{"formula": "F impurity at the Σ9 (114)[1-10] symmetric tilt grain boundary in face-centered cubic Rh", "case": "solute swapped for a Rh atom 2.2 Å from the plane of the boundary, one per 1.23 nm² of boundary area", "xc": "DFT-r2SCAN", "remark": "this method missed its lab check", "E_seg vs. substitutional solute in bulk Rh (E_seg < 0: segregation favored) [eV]": -0.66}